compound & method & remark & result \\
\hline
SiClF$_3$_ads → SiF$_3$_ads + Cl_ads on silicon-terminated NbSi$_2$(10$\bar{1}$2) & harmonic transition-state theory on optB88-vdW//rev-vdW-DF2 & the same calculation in rev-vdW-DF2 missed its lab check on barriers & log₁₀ of the forward rate constant k$_f$ (s⁻¹) at 200 °C 6.9; log₁₀ of the forward rate constant k$_f$ (s⁻¹) at 300 °C 7.8; log₁₀ of the forward rate constant k$_f$ (s⁻¹) at 400 °C 8.4; log10 of the reverse rate constant in s⁻¹ at 300 °C, per site at unit coverages 0.5; log10 of the reactive uptake coefficient per gas-surface collision at T = 300 °C -5.1 \\
reaction Ti(N(CH3)2)3(Cp)* → Ti(N(CH3)2)3* + (Cp)* on Si-terminated TiSi(210) (axes b < c < a) & harmonic transition-state theory on RPBE//rev-vdW-DF2 & the reactant is unbound in this method, so this means little & log₁₀ of the forward rate constant k$_f$ (s⁻¹) at 200 °C -0.8; log₁₀ of the forward rate constant k$_f$ (s⁻¹) at 300 °C 1.6; log₁₀ of the forward rate constant k$_f$ (s⁻¹) at 400 °C 3.2 \\